Computed values

| Formula | System | Method | Remark | Result |
|---|---|---|---|---|
| Al/Y co-doped Hf0.5Zr0.5O2 (3.12/3.12 cat.%, antipolar o-phase, Pbca) with 1.56% of its O sites vacant for charge balance | fully relaxed, single Hf15Zr15AlYO63 SQS | LDA | not checked against measurements | ΔE relative to the polar Pca2_1 phase -17.3 meV per formula unit |
| β-Si3N4 | As_Si center, charge state -1, off-site As (interstitial–vacancy-like), free-carrier scattering neglected, defect concentration 1×10²⁰ cm⁻³ | r²SCAN + T-matrix and Boltzmann transport | this method missed its lab check on dopants that give free carriers; this method makes the pure crystal's conductivity far too high | average phonon-defect scattering rate at 2 THz due to the mass difference only 0.41 ns⁻¹; average phonon-defect scattering rate at 3 THz due to the mass difference only 3.3 ns⁻¹; average phonon-defect scattering rate at 4 THz due to the mass difference only 10 ns⁻¹; average phonon-defect scattering rate at 6 THz due to the mass difference only 95 ns⁻¹; average phonon-defect scattering rate at 8 THz due to the mass difference only 79 ns⁻¹; average phonon-defect scattering rate at 12 THz due to the mass difference only 52 ns⁻¹ |
| wurtzite GaN with Sc on 8.33% of the cation sites | (0001) film at -3% biaxial strain, one quasi-random Ga44Sc4N48 cell | PBEsol | not checked against measurements | cell length a 3.114 Å; lattice parameter c 5.293 Å |
| gas-phase dissociative electron attachment e⁻ + Ru(dmpd)2 → Ru(dmpd)⁻ + dmpd | dmpd: 2,4-dimethylpentadienyl | PBE0-D3(BJ)//ωB97X-D3(BJ) | not checked against measurements | thermodynamic threshold energy at 0 K 4.02 eV |